Simulation summary

DFT-HSE06 predicts that C on Si's site with added F near the interface of SiO2 on the polar faces of 4H-SiC (5.8 Å into the 4H-SiC from interface 1, the Si face, (0001), of 4H-SiC against SiO2) (remark: one site in one model; includes a wider rearrangement of the stack; not checked against measurements) has an energy required to remove the bound F as a free atom when the Fermi level lies at the 4H-SiC valence band maximum (VBM) of 2.94 eV.
DFT-r2SCAN predicts that V_Ga near the Al2SiO5/GaN(0001) interface (in GaN, 6.1 Å from interface 1 (GaN (0001), Ga face, against Al2SiO5), 4 N neighbours) (remark: one site in one model; the defect moves or rebonds away from this site; not converged with the cell's size; the same calculation in HSE06 missed its lab check) has an effective correlation energy U_eff at charge state +3 of 0.87 eV.
transition-state theory on rev-vdW-DF2 on r2SCAN+rVV10 geometries predicts that one He atom in amorphous GeO2 (remark: not checked against measurements; a learned potential made the glass; uncertain by an order of magnitude or more; a real film may be far more permeable) has a median log10 gas permeability over 5 cells (mol·m⁻¹·s⁻¹·Pa⁻¹, dilute limit, 25 °C) of -17.3, a median log10 gas permeability over 5 cells (mol·m⁻¹·s⁻¹·Pa⁻¹, dilute limit, 200 °C) of -15.7 and a median log10 gas permeability over 5 cells (mol·m⁻¹·s⁻¹·Pa⁻¹, dilute limit, 400 °C) of -14.9.
ωB97M-V//ωB97X-D3(BJ) gives the gas-phase protolysis Ti(N(CH3)2)2Cl2 + N2H4 → Ti(N(CH3)2)(NH2NH)Cl2 + HN(CH3)2 an Eckart tunneling coefficient of the highest-lying transition state at 100 °C of 2.8, an Eckart tunneling coefficient of the highest-lying transition state at 200 °C of 1.9, an Eckart tunneling coefficient of the highest-lying transition state at 300 °C of 1.6 and an Eckart tunneling coefficient of the highest-lying transition state at 400 °C of 1.4.
optB86b-vdW gives a bilayer of GaSe-type Ga2SSe (S-Ga-Ga-Se from the bottom) on ZrS2 in AbC BaaB stacking (stacking listed bottom to top, anions in uppercase, layers strained to a common in-plane lattice constant) (remark: not checked against measurements) a VBM energy with the top-side vacuum level set to zero of -5.972 eV and a conduction band edge Ec relative to the vacuum level on the upper side of -5.211 eV.
DFT-r2SCAN predicts that S bound to the Si vacancy in orthorhombic rhodium silicide (RhSi) (Pnma, orthorhombic) (S coordinated by 6 Rh and 2 Si) has a Bader charge on S of -0.47 e and a V_Bader(S) of 14.4 Å3.
LAK on r2SCAN geometries predicts that an O atom (bonded to 1 Ga and 2 Zn; 3.44 Å from the defect) at interstitial H (charge +1; as a hydroxyl; nearest metals Ga at 2.4 Å, Zn at 2.4 Å, Zn at 2.5 Å, Zn at 2.9 Å and Zn at 3.0 Å) in amorphous Ga-Zn-O with Ga:Zn = 1:2 (remark: such values missed their lab check; a learned potential made the glass; includes a lasting rearrangement of the glass) has a NQCC C_Q for ¹⁷O of 4.79 MHz.
DFT (LDA) gives 2L WSSe (SeWS–SWSe, AbA BcB stacking) (at 1 GPa vertical pressure, sites listed from the bottom up, capitals for anions) (remark: not checked against measurements) an interlayer distance between facing atomic planes of 2.785 Å, a potential step (top vacuum minus bottom vacuum) of -114.8 mV, a rigid-layer shear mode frequency of 21.5 cm⁻¹, an interlayer breathing mode frequency in the rigid-layer approximation of 34.2 cm⁻¹, a ΔEVB at K (two highest valence bands) of 125 meV and an atom-averaged electrostatic potential of the upper layer minus that of the lower layer of -113.2 mV.
HSE06 on r2SCAN geometries gives an In atom (bonded to 6 O; 2.86 Å from the defect) at interstitial H (charge -1; as a hydroxyl; nearest metals In at 2.6 Å, In at 2.7 Å, In at 2.8 Å, In at 2.8 Å and In at 2.9 Å) in amorphous In2O3 (remark: such values missed their lab check, which had only other elements; a learned potential made the glass; metals trap two of the electrons, and in HSE06 such forms are almost never as stable as charge +1; includes a lasting rearrangement of the glass) a ¹¹⁵In NQCC (C_Q) of -106 MHz.
HSE06 ΔSCF on r2SCAN+rVV10 geometries predicts that an I atom (bonded to Al; accepting an H bond from O; one of 3 alike) of intact adsorbed AlI3 on α-cristobalite SiO2 (101) with silanol number αOH = 4.9 nm⁻² (single silanols) (at a coverage of 0.61/nm²) (remark: not checked against measurements) has an EB(I 3d5/2) − EB(I 3d5/2, I bonded to Al in AlI3 gas) of -0.92 eV.
PBEsol (partly with r2SCAN force constants) + T-matrix and Boltzmann transport predicts that interstitial Ta in diamond cubic Si (Fd-3m) (charge +2, 3 unpaired electrons, no free-carrier scattering) (remark: the same calculation in r2SCAN missed its lab check on dopants that give free carriers; leaves out scattering by the defect's spin or reorientation) has a 300 K lattice thermal conductivity at a defect density of 1E17 cm-3 of 130 W m⁻¹ K⁻¹, a phonon heat conductivity for 1 × 10¹⁸ defects per cubic centimetre at 300 K of 123 W m⁻¹ K⁻¹, a lattice thermal conductivity (LTC) with 1 × 10^19 defects/cm^3 at T = 300 K of 91.4 W m⁻¹ K⁻¹ and a lattice contribution to the thermal conductivity at 300 K with 1 × 10²⁰ defects per cm³ of 41.0 W m⁻¹ K⁻¹.
RPBE on rescaled r2SCAN geometries gives an additional Br atom in a-Ta2N (mean of the supercells, without zero-point correction) (remark: not checked against measurements; a cell of the glass isn't fully settled; the settled glass's own saddles weren't calculated, which makes the barrier unsure; a most stable site has a host atom moved to another place, and a lower one may have been missed; an unconverged hop may be higher; a site's energy may be too low, if the glass itself settled; for H in metallic glasses such barriers are mostly above the measured ones; a learned potential made the glass) a diffusion barrier of 3.91 eV.
DD-RSH-CAM gives Ta on Zn's site in MgZn3Se4 (P-43m) (an ordered alloy) an emission FWHM at 300 K for electron capture in charge state +2 of 0.34 eV.
r2SCAN+rVV10 on rev-vdW-DF2 geometries gives an ordered monolayer of the amine C10H6F17N (R-NH2 → RNH2*, R = 1H,1H,2H,2H-perfluorodecyl) on bare tetragonal SrTiO3(001), TiO2-ended (2.2 molecules per square nanometre, with 2 in the computational cell) (remark: this kind of calculation missed its lab check; such changes were mostly too negative) a coating-induced work function change Δφ from the vacuum level shift under flat-band conditions of -0.95 eV.
DFT-HSE06 gives the Ge_Al-Ca_Al complex in α-alumina (R-3c, rhombohedral) (charge +2, spin 1, about C1 symmetry, nucleus: O with 3 Al at 1.86 to 1.94 Å, 1 O at 2.13 Å and 1 Ca at 2.15 Å, 5.82 Å from the atom with the most spin) a l = 1 component of the spin population in the atom's PAW sphere of 0.375 electrons.
DD-PBE0 predicts that H interstitial in amorphous Sn-Zn-O (Sn:Zn = 1:2) (electron chemical potential at the CBM, 18 sampled sites that can bind excess electrons) (remark: a learned potential made the glass; not checked against measurements) has a fraction of sites for which q = +1 is the stable charge state of 83 % and a fraction of sites for which q = -1 is the stable charge state of 17 %.
DFT-r2SCAN predicts that the C_i-Ti_Si complex in 4H-silicon carbide (P63mc, hexagonal) (4H, +2 charge state, an Si site coordinated by 4 C (1.88–1.89 Å) and an C site coordinated by 4 Si (1.89 Å)) (remark: such values missed their lab check) has an initial-state C 1s BE shift vs. pristine bulk (one atom, 1.1 Å from defect center) of 2.78 eV, an initial-state C 1s BE shift vs. pristine bulk (one atom, 1.9 Å from defect center) of 2.57 eV, an initial-state C 1s core-level binding-energy shift relative to the perfect crystal, averaged over 2 atoms 2.1 Å from the defect center of 0.54 eV, an initial-state C 1s BE shift vs. pristine bulk (one atom, 2.5 Å from defect center) of 0.58 eV, an average initial-state C 1s core-level shift (CLS, binding-energy scale) from pristine bulk for 2 atoms in the shell 3.3 Å from the defect center, lower in value of the shell's 2 environments of 0.81 eV and an initial-state C 1s core-level shift (CLS, binding-energy scale) from pristine bulk for one atom in the shell 3.3 Å from the defect center, higher in value of the shell's 2 site classes of 1.79 eV.
RPBE//r2SCAN+rVV10 predicts that the ligand transfer F* + BCl3 → Cl* + BFCl2, which hands Cl to a top Ba atom (originally bonded to 7 F) on BaF2(111) (cell area 1.48 nm²) (remark: r2SCAN+rVV10 missed its lab check on barriers; a lower path may exist; a more strongly bound state lies off this path; the saddle may be that of another motion) has an Ea,overall (largest rise from any state to a later one, incl. desorption) of 0.03 eV.
r2SCAN+rVV10 on r2SCAN geometries gives interstitial Ir in amorphous La2Hf2O7 (q = 0, mean over supercells) (remark: not checked against measurements; a learned potential made the glass) a diffusion barrier for 10 Å of travel starting at the global-minimum site of 2.15 eV.
RPBE + defect scattering theory gives the V_Ir-O_i complex in hexagonal Al3Ir (P63/mmc, hexagonal) (remark: not checked against measurements; the lattice has imaginary phonons in one or more functionals; a host atom left its site as it relaxed; may depend on the cell's size) a direction-averaged residual resistivity per atomic percent in the dilute limit of 76.0 μΩ cm per at.%.
binary-encounter-Bethe (BEB) theory on G0W0 levels//ωB97X-D3(BJ) predicts that gaseous WClBr3 (name: tribromochlorotungsten) (remark: not checked against measurements) has a total ionization cross section at an incident electron energy of 70 eV of 21.3 Å², a total ionization cross section at an incident electron energy of 100 eV of 20.0 Å², a total ionization cross section at an incident electron energy of 200 eV of 15.1 Å², a total ionization cross section at an incident electron energy of 500 eV of 8.55 Å² and a total ionization cross section at an incident electron energy of 1000 eV of 5.10 Å².
DFT-r2SCAN predicts that Sb_Hf in zircon-type hafnium silicate (spin magnetic moments of 1 and 0 μB in charge states -4 and -5, respectively) (remark: one charge is never the lowest (negative U); it has rearranged away from the named sites; an unsure charge correction; such values missed their lab check) has an emission bandwidth at 0 K for hole capture by a center of charge -5 of 0.56 eV.
rev-vdW-DF2 gives the reaction Ni(CH3CH(CH2)CH3)(tmeda)Cl* → Ni(tmeda)Cl* + CH3CH(CH2)CH3* on Al-terminated NiAl(100) (tmeda: tetramethylethylenediamine) (remark: this method puts whole depositions too far uphill) a surface reaction energy ΔE, each adsorbate in its own cell of -3.24 eV.
DFT-HSE06 predicts that interstitial Pd in Si2N2O (Cmc21) (in the lowest form on its migration path) (remark: a rival form or path lies close; not checked against measurements) has a relaxation volume in charge state +1 with the Fermi level at the valence band maximum of 0.8 Å3 and a relaxation volume in charge state +1 with the Fermi level at the conduction band minimum of 10.1 Å3.
DFT-r2SCAN predicts that the Ti-N pair (Ti on Co's site and interstitial N) in Co (Fm-3m) (108-site supercell, 3.08 Å apart, sharing 3 host neighbours, N beside 6 Co) has a closest N-Co contact of 1.86 Å.
DFT-r2SCAN predicts that a Ga atom (neighbours O at 1.93, 1.97, 1.98, 2.02 and 2.19 Å; H at 1.67 Å; nearest metal Ga at 2.81 Å; 1.67 Å from the defect) at interstitial H (charge -1; as H on metal; nearest metals Ga at 1.7 Å, Zn at 1.8 Å, Ga at 2.2 Å, Zn at 3.0 Å and Ga at 3.1 Å) in amorphous Ga-Zn oxide (Ga:Zn = 2:1) (remark: not checked against measurements; a learned potential made the glass; usually not the lowest form at this charge; without the cell's charged background, about 0.2 eV higher per unit of positive charge; with the core hole its sign may differ) has a Ga 1s binding energy shift without final-state effects, relative to the Ga average in the defect-free film of -0.76 eV and a Ga 1s binding energy shift in the initial-state approximation, relative to the same atom without the defect of -0.35 eV.
ωB97X-D3(BJ) predicts that gaseous MgCp(tBu)⁺ (doublet, cation of: (tert-butyl)(cyclopentadienyl)magnesium) has a shortest center-to-ligand Mg-C distance of 2.230 Å, a longest center-to-ligand Mg–C distance of 2.245 Å and a C–Mg–Cp(centroid) of 176 °.
r2SCAN+rVV10 predicts that the etch step CH3F(g) → CH3 (on 1 As) + F (on 1 In) (CH3F breaking its C-F bond) on uncovered InAs (110) crystal face (in-plane cell area of 1.57 nm²) (remark: not checked against measurements) has a pre-reaction adsorption energy (negative = favorable) of -0.45 eV and a ΔE (separated reactants → product) of -1.25 eV.
rev-vdW-DF2 predicts that the band of the rock of CH3 bonded to C (mixed with the Mo-N stretch of N bonded to C and Mo; the highest in wavenumber of 4 such; one mode per cell) at the reacting site after the step N-H* + Mo(NtBu)2(NMe2)2 → N-Mo(NtBu)2(NMe2)* + HNMe2 on β-Si3N4(0001) with 6.0 NH2 and 6.0 NH per nm² (1.5 nm² cell) (remark: such values missed their lab check in r2SCAN+rVV10; the product may have lower forms) has a harmonic normal-mode frequency of 1140 cm⁻¹.
ωB97M-V/SMD//B3LYP-D4 with 12 explicit outer waters gives the complexation of aqueous [ReO3(OH)(H2O)] by C2H5NO2 to form [ReO3(C2H4NO2)(H2O)] with loss of H2O (ligand, in any protonation state: glycinate) (remark: not checked against measurements, and ωB97M-V/SMD's mean absolute error on binding constants is 2.5 log units; a species may have a lower form) a logarithm of the equilibrium constant (log_10 K) at 25 °C of 2.9 and a standard reaction free energy ΔG° at 25 °C of -16.5 kJ/mol.
G0W0@ωB97X-D3(BJ)//ωB97X-D3(BJ) predicts that gaseous TiCl4(OH2) (name: aquatetrachlorotitanium) (remark: not checked against measurements) has an EB of occupied level 13 (numbered from the HOMO, degenerate levels grouped) of 25.2 eV and an EB of occupied level 14 (numbered from the HOMO, degenerate levels grouped) of 34.1 eV.
r2SCAN-D4//ωB97X-D3(BJ) predicts that the gas-phase abstraction Pt(CH3)3Cp + NH2 → Pt(CH2)(CH3)2Cp + NH3 (remark: the same calculation in ωB97M-V missed its lab check on transition metals' reaction enthalpies) has a ΔrH(298 K) of -34.7 kJ/mol.